Calculations on the TiCoNiCu(1 1 0) surface (space group P4mm, no. 99) (thickness t = 4.2 Å) with AM05 (remark: doubtful) yield a net moment of 0.0 μB per atom.